Simulation summary

At the PySCF (PBE-D3) level, AsH₃ at a Ge dimer site on Ge(100) shows an intact-molecule binding energy E_b of 0.640 eV, a H-transfer barrier of 0.349 eV, a binding energy of the dissociated state of 2.07 eV and an energy released on dissociation of 1.43 eV.

At the Serenity (CCSD(T)-in-PBE projector embedding) level, CH₃NH₂ at a Si dimer site on Si(100) shows an intact-molecule binding energy E_b of 1.55 eV, a H-transfer barrier of 0.820 eV, a binding energy of the dissociated state of 2.83 eV and an energy released on dissociation of 1.28 eV.

According to CCSD(T) embedded in MP2, strained Si(100) (ε = −1%) with (CH₃)(SiH₃)PH adsorbed at a Si–Ge surface dimer has an intact-molecule binding energy E_b of 1.53 eV, a H-transfer barrier of 0.724 eV, a binding energy of the dissociated state of 2.59 eV and an energy released on dissociation of 1.06 eV.

At the Serenity (CCSD(T)-in-PBE projector embedding) level, (CH3)(SiH3)NH on a Si–Ge dimer of Si(100) shows an intact-molecule binding energy E_b of 1.52 eV, a H-transfer barrier of 0.751 eV, a binding energy of the dissociated state of 2.79 eV and an energy released on dissociation of 1.27 eV.

According to PySCF (PBE0-D3), SiH₃AsH₂ at a Ge dimer site on Ge(100) has an intact-molecule binding energy E_b of 0.975 eV, a H-transfer barrier of 0.434 eV, a binding energy of the dissociated state of 2.53 eV and an energy released on dissociation of 1.56 eV.

According to PySCF (PBE-D3), (CH₃)₂PH bound to a Si homodimer on the (100) face of silicon at an applied strain of −2% has an intact-molecule binding energy E_b of 1.65 eV, a H-transfer barrier of 0.590 eV, a binding energy of the dissociated state of 2.55 eV and an energy released on dissociation of 0.900 eV.

At the PySCF (PBE-D3) level, strained Si(100) (ε = +2%) with (CH₃)₂AsH adsorbed at a Si–Ge surface dimer shows an intact-molecule binding energy E_b of 1.32 eV, a H-transfer barrier of 0.478 eV, a binding energy of the dissociated state of 2.37 eV and an energy released on dissociation of 1.05 eV.

At the PySCF (PBE0-D3) level, the CH₃NH₂ molecule on a germanium–silicon surface dimer of (100)-oriented silicon strained by −3% shows an intact-molecule binding energy E_b of 1.29 eV, a H-transfer barrier of 0.982 eV, a binding energy of the dissociated state of 1.95 eV and an energy released on dissociation of 0.659 eV.

At the PySCF (PBE-D3) level, CH3SH on a Sn–Ge dimer of Ge(100) at −3% strain shows an intact-molecule binding energy E_b of 0.685 eV, a H-transfer barrier of 0.312 eV, a binding energy of the dissociated state of 1.65 eV and an energy released on dissociation of 0.964 eV.

At the CCSD(T) embedded in MP2 level, CH₃SH adsorbed on a Ge–Ge dimer of the Si(100) surface shows an intact-molecule binding energy E_b of 0.873 eV, a H-transfer barrier of 0.283 eV, a binding energy of the dissociated state of 2.39 eV and an energy released on dissociation of 1.52 eV.

At the PySCF (PBE-D3) level, CF₃AsH₂ at a Ge dimer site on −2%-strained Si(100) shows an intact-molecule binding energy E_b of 0.579 eV, a H-transfer barrier of 0.370 eV, a binding energy of the dissociated state of 2.15 eV and an energy released on dissociation of 1.57 eV.